Simulation summary

compound & system & theory & remark & result \\
\hline
the gas-phase dissociation InH2(NiPr2) → InH(NiPr2) + H & - & B2GP-PLYP-D3(BJ)//ωB97X-D3(BJ) & not checked against measurements & energy required to break the bond at T = 0 K 2.93 eV \\
electron-attachment-induced cleavage of vapor-phase SiCl$_{3}$(NH$_{2}$) into neutral SiCl$_{2}$(NH$_{2}$) and the atomic chlorine anion & - & CCSD(T)//ωB97X-D3(BJ) & not checked against measurements & thermochemical threshold at 0 K 1.24 eV \\
amorphous Al$_{2}$O$_{3}$ surface with an OH density of 7.2 nm⁻² & reaction C2H5S* + H2 → EtSH + H* at a full inhibitor layer of ethanethiol (bound by EtSH + OH* → C2H5S* + H2O; 4.5 per nm²), 1.11 nm² cell & optB88-vdW//r²SCAN+rVV10 & r2SCAN+rVV10 missed its lab check on layers' densities and losses; one patch of a glass that a learned potential made; the slab has a lower form & E(adsorbed products) − E(separated reactants) 0.60 eV; reaction energy from the separated reactants to the separated products 1.45 eV; ΔE$_{des}$ (gaseous product) 0.84 eV \\
gaseous Rh(dmae) & name: (2-dimethylaminoethoxo)rhodium & B2GP-PLYP-D3(BJ)//ωB97X-D3(BJ) & not checked against measurements; a ground state's spin is unsure & adiabatic ionization potential 6.17 eV; electron affinity E(optimized neutral) − E(optimized anion) 0.46 eV; VDE (anion) 0.59 eV \\